DFT results

Within PBEsol, the barium silver titanium fluoride BaAg₂TiF₈ (P2/m) (-1.5% biaxial strain in the (100) plane) is found to have a mean atomic volume of 15 Å³ per atom.

Within r²SCAN+rVV10, the lead titanium oxide PbTi₂O₅ (C2) is found to have a formation energy from the elements of -2.9 eV/atom.

Within PET-OMat-S (machine-learned potential), the Mg-Y-Pt compound MgYPt₄ (F4̄3m) is found to have a formation energy from the elements of -0.9 eV/atom.

the iridium palladium oxide IrPdO₄ (Cmmm) (+2.25% biaxial strain in the (001) plane, other dimensions held) was studied in SevenNet-0 (machine-learned potential) (remark: without LO-TO splitting), where its highest optical phonon frequency at Γ equals 596 cm-1.

Within HSE06, the mercury zinc selenide HgZnSe₂ (Pmc2₁) is found to have a calculated density of 6.735 g/cm³, a mean distance to the closest neighbouring atom of 2.521 Å, a unit-cell parameter a of 4.174 Å, a lattice parameter b of 7.277 Å, a cell parameter along the c axis of 6.882 Å and a ⟨d⟩ from the Hg site to its 4 NNs of 2.664 Å.

the scandium indium gallium nitride Sc₂InGaN₄ (P2/m) was studied in HSE06, where its formation energy from the elements equals -1.0 eV/atom.

Within HSE06+BSE, the cesium sodium titanium oxide CsNaTiO₃ (Cmcm) is found to have an E_b (lowest direct exciton) of 1.425 eV, a lowest dipole-allowed exciton energy of 3.864 eV and a refractive index at 589 nm including excitonic effects of 1.977.

Within HSE06, the scandium molybdenum tin germanide Sc₄Mo₄Sn₃Ge (I4mm) is found to have a calculated bandgap energy of 0.0 eV.

Within HSE06+D3(BJ), BiYO₂I₂ (P4mm) is found to have a lowest zone-center optical phonon frequency (negative if imaginary) of 56.68 cm-1.

Within LDA, the yttrium tin arsenide YSn₃As₄ (Pm3̄m) (remark: doubtful) is found to have an electronic density of states near the Fermi level (within about 0.4 eV) of 0.315 states/eV per atom.

PdRuGe (P63/mmc) was studied in optB88-vdW, where its calculated bandgap energy equals 0.0 eV.

B₄AsP₃ (P6₃mc) was studied in LDA, where its electron effective mass m* equals 0.30 m_e.

Within OFR2, PbCd3Se2Te2 (Cm) is found to have a calculated bandgap energy of 1.0 eV.

Within HISS, the Mn-Pt-Ni compound Mn₄Pt₃Ni (P4/mmm) is found to have a magnetic moment of 2.4 μ_B/atom.

Within LC-ωPBE, glaserite-type Mo₂NaCs₃O₈ is found to have an elastic tensor component C44 of 7.48 GPa, a Poisson's ratio (Hill) of 0.309, a longitudinal sound speed in the polycrystalline material of 2.958 km/s, a transverse wave speed c_T in a polycrystalline solid of 1.556 km/s and a Debye temperature from elastic constants of 188.3 K.

InSbS₃ (Cmc2₁) (+2.4% uniaxial strain along [010]) was studied in HSE06+D3(BJ), where its calculated E_g^dir equals 1.779 eV, its ΔE vs. the undeformed cell equals 1.801 meV atom⁻¹ and its uniaxial stress (+ tensile, − compressive) equals 0.999 GPa.